DFT results

1. Sc substituting for Al at the Σ11 (113)[1-10] symmetric tilt grain boundary in L12 Al3Sc, solute coverage 0.9 atoms/nm²: RPBE (remark: not checked against measurements) segregation energy relative to the equivalent site in bulk Al₃Sc (negative if bound), most stable site -0.51 eV